Crystal & Symmetry & Case & Theory & Lowest optical phonon at the zone centre (negative if imaginary) [cm⁻¹] \\
\hline
CdI2-type MgBr2 & P-3m1 & (0001) plane strained biaxially by -1% & PET-MAD-S 1.6+D3(BJ) (machine-learned potential) & 97.80 \\